Computed values

AlCo3CuTa (R3m, rhombohedral) by SOGGA → density of electronic states g(E) within roughly 0.2 eV on either side of the Fermi level 1.218 states/eV per atom, spin polarization near E_F -42.13 %, largest atomic spin magnetic moment 0.532 μ_B
Cd8Pt (I4/mmm, tetragonal) by DFT (LDA) → density of electronic states g(E) within roughly 0.2 eV on either side of the Fermi level 0.360 states/eV per atom